Simulation summary

Within PBEsol, the (100) HgMg2SeTe2 surface (Imm2) (6.7 Å film) is found to have an average nearest-neighbour interatomic distance of 2.669 Å, a vertical distance between the film's topmost and bottommost nuclei of 4.887 Å and a smallest interatomic separation of 2.542 Å.

the (100) titanium monosilicide surface (Cmmm) (3.6 Å film) was studied in r2SCAN, where its average nearest-neighbour interatomic distance equals 2.665 Å, its vertical distance between the film's topmost and bottommost nuclei equals 2.003 Å and its smallest interatomic separation equals 2.665 Å.

Within PBE, the (10-10) surface of C14 TaCo2 (P63/mmc) (12.4 Å film) is found to have an average nearest-neighbour interatomic distance of 2.461 Å, a vertical distance between the film's topmost and bottommost nuclei of 11.10 Å and a smallest interatomic separation of 2.247 Å.

the (110) Heusler Co2MnSi surface (Fm-3m) (3.9 Å film) was studied in LDA, where its average nearest-neighbour interatomic distance equals 2.325 Å, its vertical distance between the film's topmost and bottommost nuclei equals 2.195 Å and its smallest interatomic separation equals 2.321 Å.

A (110)-oriented slab of IrV (about 8 Å thick, with Rh for the outermost Ir) was studied in PBEsol, where its average nearest-neighbour interatomic distance equals 2.547 Å, its height difference Δz between the highest and lowest atoms equals 5.704 Å and its substituent–host nearest-neighbor distance in the film equals 2.634 Å.

The (001) surface of Ti4NbN5 (Immm) (15.2 Å film) was studied in PBE, where its average nearest-neighbour interatomic distance equals 2.072 Å, its vertical distance between the film's topmost and bottommost nuclei equals 13.60 Å and its smallest interatomic separation equals 1.965 Å.

the (010) zirconium disulfide surface (P2_1/c) (12.7 Å film) was studied in PBEsol, where its average nearest-neighbour interatomic distance equals 2.468 Å, its vertical distance between the film's topmost and bottommost nuclei equals 11.37 Å and its smallest interatomic separation equals 2.337 Å.

Within PBEsol, the (001) CoNiB2 surface (P2_1/m) (10.7 Å film) is found to have an average nearest-neighbour interatomic distance of 1.919 Å, a vertical distance between the film's topmost and bottommost nuclei of 9.456 Å and a smallest interatomic separation of 1.779 Å.

the (11-20) CuAgBr2 surface (R3m) (6.1 Å film) was studied in PBEsol, where its average nearest-neighbour interatomic distance equals 2.440 Å, its vertical distance between the film's topmost and bottommost nuclei equals 4.885 Å and its smallest interatomic separation equals 2.287 Å.

the (100) PbSnOF2 surface (Pmmn) (15.9 Å film) was studied in PBEsol, where its average nearest-neighbour interatomic distance equals 2.244 Å, its vertical distance between the film's topmost and bottommost nuclei equals 15.33 Å and its smallest interatomic separation equals 2.093 Å.

the (100) LaSi2TaO8 surface (I-4m2) (3.4 Å film) was studied in PBEsol, where its average nearest-neighbour interatomic distance equals 1.735 Å, its vertical distance between the film's topmost and bottommost nuclei equals 2.607 Å and its smallest interatomic separation equals 1.617 Å.

The (11-20) surface of AuInSe2 (R3m) (6.5 Å film) was studied in PBEsol, where its average nearest-neighbour interatomic distance equals 2.523 Å, its vertical distance between the film's topmost and bottommost nuclei equals 5.014 Å and its smallest interatomic separation equals 2.454 Å.